Calculated properties

Within DFT (r2SCAN), GeO3Sn (space group C2/c) is found to have an electron effective mass mn* (density of states) of 0.40 mₑ, a Nc at 300 K of 6.4e+18 cm^-3, an E_CB2 − E_CB1 of 1.17 eV, a hole effective mass mh* of 1.1 mₑ, a m*_DOS,h of 1.0 mₑ and a valence band effective density of states Nv at 300 K of 2.6e+19 cm^-3.

AuMnZn2 (space group I-4m2) was studied in DFT (r2SCAN), where its N(EF) including spin-orbit coupling equals 0.34 per eV per atom.

InIrRuY2 (space group Imm2) was studied in DFT (r2SCAN), where its bare conduction-electron plasma energy Ep equals 3.33 eV, its lowest of the three principal unscreened plasma energies equals 3.19 eV, its lowest volume plasmon energy Ep equals 12.99 eV, its solar energy absorption of an opaque layer equals 46 %, its visible light transmittance of a 10 nm film equals 27 % and its width of the hyperbolic frequency range equals 0.00 eV.

CoIrNb2Sn2 (space group Pm) was studied in r2SCAN shifted to the HSE06 gap, where its refractive index n (λ → ∞) equals 4.33, its high-frequency dielectric constant ε∞ equals 18.8, its optical constant n at 589 nm equals 6.16, its long-wavelength birefringence equals 0.027, its birefringence at a wavelength of 589 nm equals 0.092 and its direct-transition absorption onset at α = 1 × 10⁴ cm⁻¹ equals 1.80 eV.

Within hybrid DFT (HSE06), BaCuLaO4 (space group I4mm) is found to have a computed bandgap energy of 1.9 eV.

CoCuPt6 (space group Fm-3m) was studied in DFT (r2SCAN), where its single-crystal elastic constant C11 equals 329 GPa, its single-crystal elastic constant C12 equals 203 GPa and its single-crystal elastic constant C44 equals 110 GPa.

AlNi15Zn4 (space group P4/mmm) was studied in DFT (r2SCAN), where its volume per atom equals 11 A^3/atom.

Within DFT (r2SCAN), GaNaO6Te2 (space group Pbca) is found to have a computed bandgap energy of 3.6 eV.

Within r2SCAN+U shifted to the HSE06 gap, CdMn2O6Ti (space group R3) is found to have a computed excess of the optical onset over the energy gap of 0.22 eV, a direct-transition absorption onset at α = 10 × 10⁴ cm⁻¹ of 2.09 eV, a 589 nm absorption coefficient due to k-conserving transitions of 13 per μm and an ideal solar conversion efficiency of a 0.5 micron thick PV cell without phonon-assisted absorption of 18.5 %.

F6K2MgZn (space group P4/mmm) was studied in r2SCAN shifted to the HSE06 gap, where its direct-transition absorption onset at α = 1 × 10⁴ cm⁻¹ equals 9.18 eV, its computed excess of the optical onset over the energy gap equals 1.52 eV, its direct-transition absorption onset at α = 10 × 10⁴ cm⁻¹ equals 9.41 eV, its 589 nm absorption coefficient due to k-conserving transitions equals 0.00 per μm and its ideal solar conversion efficiency of a 0.5 micron thick PV cell without phonon-assisted absorption equals 0.0 %.

Within DFT (r2SCAN), BiMg14Sb (space group P-6m2) is found to have an interband ε2 at 3 eV of 6.5 and an interband ε2 at 5 eV of 1.4.

AuSnY (space group P63mc) was studied in DFT (r2SCAN), where its R(450 nm) equals 56 %, its R(550 nm) equals 57 %, its R(633 nm) equals 56 % and its R(650 nm) equals 55 %.